With HSE06 ΔSCF on r²SCAN+rVV10 geometries, we obtain for a C atom (bonded to H and 2 C; one of 5 alike) of intact adsorbed aniline on dehydrated amorphous SiO2 surface exposing strained silicon atoms and bearing 1.4 free OH groups per square nanometer (adsorbate coverage of 0.69 per nm²) (remark: its lab check passed, but had no case like this; one small patch, and a learned potential made the glass; the surface is metastable, as it has a lower form) a C 1s core-electron binding energy (CEBE) from the adsorbate-free substrate's vacuum level on a scale anchored to one measured line of 290.72 eV.
With RPBE//rev-vdW-DF2, we obtain for the CH3NH2* → CH3* + NH2* step on ruthenium/silicon-terminated CsCl-type RuSi(110) an activation energy (E_a) relative to the adsorbed reactant state of 2.50 eV and a TS energy vs. gas-phase reactant of 2.00 eV.
With HSE06-D3(BJ)//r²SCAN+rVV10 with a CCSD(T) cluster correction, we obtain for the etch step (*Ge)2(*GeH)Ge(OH) + HCl(g) → (*Ge)2(*GeH)GeCl + H2O(g) (HCl replacing OH) on Ge(100)-(2×1) saturated with coadsorbed OH and H (one of each per dimer, OH in a same-side arrangement along the row) (at the Ge that starts bonded to O at 1.80, Ge at 2.44, Ge at 2.45 and Ge at 2.52 Å, whose 1.80 Å bond breaks, 1.28 nm² cell) (remark: r2SCAN+rVV10 missed its lab check on barriers; a higher saddle may lie on the way; the saddle covers only a later part of the step) an E_a from the start of the path of 0.11 eV, a barrier height relative to the separated reactants of -0.35 eV and an overall activation energy (maximum energy rise from any state to any later state, desorption included) of 0.55 eV.
Calculations on the CHCHCHCH(C)O/Mo(111) adsorption system with rev-vdW-DF2 yield a q_ads (Bader) of -2.40 e, a work function change upon adsorption at one adsorbate per 1.2 nm² of -0.15 eV and a highest-frequency harmonic mode of the adsorbate of 2979 cm^-1.
Calculations on H atom elimination from TaH2Cl upon gas-phase electron capture to leave the TaHCl⁻ anion with ωB97M-V//ωB97X-D3(BJ) (remark: not checked against measurements; a ground state's spin is unsure) yield a 0 K thermochemical threshold energy of 1.80 eV.
Calculations on an O atom (bonded to 1 In, 1 Ga and 1 Zn; 2.76 Å from the defect) at interstitial H (charge -1; as H on metal; nearest metals Ga at 1.8 Å, In at 2.0 Å, Zn at 2.5 Å, In at 3.1 Å and Ga at 3.2 Å) in amorphous oxide with a metal composition of In:Ga:Zn = 2:1:1 with LAK on r²SCAN geometries (remark: such values missed their lab check; a learned potential made the glass; usually not the lowest form at this charge) yield a nuclear quadrupole coupling constant C_Q of ¹⁷O of 3.82 MHz.
With DD-RSH-CAM, we obtain for interstitial Co in C in Fd-3m (remark: a lower state may be missing; less sure for a partly filled d or f shell; this method missed its lab check) a (0/+) charge transition level above the VBM of 2.65 eV, a donor ionization energy (0/+) of 2.91 eV, an acceptor ionization energy (-/0) of 3.52 eV and a (-/0) charge transition level below the CBM of 2.04 eV.
Calculations on the reaction SiHCl3(g) → SiHCl2* + Cl* (dissociative adsorption) at two neighbouring atoms of a step's edge (bare Si and bare Si) on otherwise H-covered Si(001)-2×1 with unrebonded SB steps (4.73 nm² cell) with transition-state theory on rev-vdW-DF2//r²SCAN+rVV10 (remark: r2SCAN+rVV10 missed its lab check on barriers; a higher saddle may lie on the way; a spin crossing wasn't calculated) yield a log10(k/s⁻¹) from the adsorbed state at 800 °C of 10.1 and a log10(k/s⁻¹) from the adsorbed state at 1000 °C of 10.4.
Calculations on a H_i center in α-alumina in R-3c, #167 (total spin moment of 0 μB in the +1 charge state and 1 μB in the 0 charge state) with DFT (r2SCAN) (remark: one charge is never the lowest (negative U); from an extrapolated curve; such values missed their lab check) yield a ΔE_rel at q = 0, initial geometry q = +1 of 4.25 eV.
With r²SCAN+rVV10//rev-vdW-DF2, we obtain for the reaction Rh(EtCp)(CO)2* → Rh(CO)2* + (EtCp)* on Rh(111) (remark: the same calculation in rev-vdW-DF2 missed its lab check; it probably has a faster way to split; DFT didn't follow the whole path; the slab's lower magnetic state isn't used) an activation energy (E_a) relative to the adsorbed reactant state of 0.23 eV and a TS energy vs. gas-phase reactant of -3.66 eV.
Calculations on the gas-phase reaction MoF3 → MoF2 + F with a collision-limit estimate on CCSD(T)//PBE0-D3(BJ) (remark: not checked against measurements) yield a log10 of an upper bound on the high-pressure rate constant in s⁻¹ at 200 °C of -40.3, a log10 of an upper bound on the high-pressure rate constant in s⁻¹ at 300 °C of -30.3 and a log10 of an upper bound on the high-pressure rate constant in s⁻¹ at 400 °C of -23.3.
Calculations on PhSH adsorbed on bare Co(0001) (molecularly adsorbed at 1.19 per nm²) with r²SCAN+rVV10 (remark: this method missed its lab check; at best metastable, as a reacted form is lower in r2SCAN+rVV10) yield an adsorption energy E_ads (negative = exothermic) of -2.21 eV.
With DFT (r2SCAN), we obtain for an In_Cu center in cuprite (cuprous oxide) a d_min(In–O), q = +2 of 2.12 angstrom, an off-centre displacement of the In atom at charge +2 of 0.01 angstrom, a d_min(In–O), q = +1 of 2.21 angstrom, an off-centre displacement of the In atom at charge +1 of 0.02 angstrom, a d_min(In–O), q = 0 of 2.28 angstrom and an off-centre displacement of the In atom at charge 0 of 0.41 angstrom.
Calculations on h-BN-like GaN with 8.33% Y substitution on the cation sublattice, layers constrained to be planar (Ga44Y4N48 SQS supercell, one configuration, coherent with wurtzite (0001) at +2% biaxial strain) with DFT (r2SCAN) (remark: not checked against measurements) yield an energy relative to the wz film of 416.7 meV per formula unit.
Calculations on H on P's site in free-standing monolayer phosphorene with hybrid DFT (HSE06) (remark: not checked against measurements) yield a formation energy when neutral (from H2 gas and black P) of 0.97 eV and a formation energy when neutral (with P from the monolayer itself and the rest from the elements) of 0.98 eV.
Calculations on the reaction C2H5O* → C2H4 + O* + H* at a full inhibitor layer of ethanol (bound by EtOH + OH* → C2H5O* + H2O; 4.5 per nm²) on hydroxylated ZrO2(-111) in the monoclinic phase, with 4.5 bridging OH/nm² (simulation cell cross-section 1.33 nm²) with transition-state theory on rev-vdW-DF2//r²SCAN+rVV10 (remark: r2SCAN+rVV10 missed its lab check on layers' densities and losses) yield a common logarithm of the net per-site reaction rate in s⁻¹ at 150 °C, competition from other reactions ignored of -6.7, a common logarithm of the net per-site reaction rate in s⁻¹ at 250 °C, competition from other reactions ignored of -3.0, a common logarithm of the net per-site reaction rate in s⁻¹ at 350 °C, competition from other reactions ignored of -0.5 and a common logarithm of the net per-site reaction rate in s⁻¹ at 450 °C, competition from other reactions ignored of 1.4.
Calculations on a Mg_Ti center in anatase (titanium dioxide) (net charge 0 e) with DFT (r2SCAN) (remark: such values missed their lab check; metastable, as the same atoms form a lower defect) yield an initial-state O 1s core-level shift ΔE_B with respect to the perfect crystal for the atom at 1.9 Å from the defect centre of -0.44 eV, an initial-state O 1s core-level binding energy shift relative to the pristine crystal, averaged over 2 atoms at 2.0 Å from the defect center (lower value of 2 inequivalent site types at that distance) of -0.39 eV, an initial-state O 1s core-level shift (CLS, binding-energy scale) from pristine bulk for one atom in the shell 2.0 Å from the defect center, higher in value of the shell's 2 site classes of -0.21 eV, an initial-state O 1s core-level shift ΔE_B with respect to the perfect crystal for the atom at 2.1 Å from the defect centre of -0.43 eV, an initial-state O 1s core-level shift ΔE_B with respect to the perfect crystal for the atom at 2.5 Å from the defect centre of 2.16 eV and a mean initial-state O 1s binding energy shift of 2 atoms at 3.8 Å from the defect centre, relative to the pristine crystal of 0.00 eV.
With ωB97M-V//ωB97X-D3(BJ), we obtain for the dissociation of W(CO)2(NH3)⁺ into W(CO)2⁺ and NH3 in the gas phase (remark: not checked against measurements; a ground state's spin is unsure) a fragmentation energy at 0 K of 2.36 eV.
With r²SCAN+rVV10, we obtain for one H2 molecule in amorphous MgSiO3 (at one cell's lowest site, centred 2.36 Å from the nearest atom of the undisturbed glass, closest contact H to O 2.32 Å) (remark: not checked against measurements; a learned potential made the glass) an E_sol (vs. free gas, < 0 if bound) of 0.03 eV and a zero-point correction to the dissolution energy of 0.14 eV.
With PBEsol on HSE06 geometries, we obtain for a vacancy of Ga in wurtzite GaN in P63mc (charge -1, spin 1, about Cs symmetry, nucleus: Ga with 4 N at 1.86 to 1.98 Å, 3.85 Å from the atom with the most spin, mean of 2 alike) a ⁶⁹Ga quadrupolar coupling constant C_Q of -24.8 MHz and a N↑ − N↓ in the atom's Voronoi cell of 0.002 electrons.
Calculations on NiSi in Pmmn (r2SCAN structure, axes a < b < c) with hybrid DFT (HSE06) yield an areal ballistic conductance for transport normal to the (111) plane of 0.542 ×10¹⁵ S/m².
With DFT (r2SCAN), we obtain for the (B_Si–C_i) defect complex in 4H-silicon carbide in P63mc, #186 (4H polytype, charge 0, Cs symmetry, atom: the defect's C, with 1 B and 2 C as neighbours) a largest wavenumber from the one-atom partial Hessian (rest of the lattice frozen) of 1089 cm^-1, a single-atom vibrational frequency along the axis of intermediate stiffness with all other atoms frozen of 817 cm^-1 and an Einstein wavenumber along the softest principal axis (all other atoms fixed) of 370 cm^-1.
Calculations on the second transition state in the aqueous cleavage of the Ga-N bond of [Ga(OH)3-NH2]⁻ (a cluster model of GaN in an alkali) by F⁻ (3 further explicit waters, etchant at 1 mol/L, a path on which the metal first binds the new group; at this point: Ga-N breaks) with ωB97M-V/SMD//B3LYP-D4 (remark: continuum solvation is poor at so high a charge) yield a Wiberg bond index of the Ga–N bond to the leaving group of 0.10, an IAO charge on the central Ga atom of 1.31 e and a net atomic charge of the leaving N from IAO population analysis of -0.84 e.
With ωB97M-V/SMD//B3LYP-D4, we obtain for Ge-Ge bond oxidation by aqueous peracetic acid (Ge cluster model GeF3-GeH3) (explicit solvation by 3 extra waters, 1 molar etchant, oxidation in more than one elementary step) (remark: this method missed its lab check; no saddle was found, so a constrained structure stands in for it) a ΔE_el(TS3, Ge–O formation) vs. separated reactants of -40.5 kJ/mol.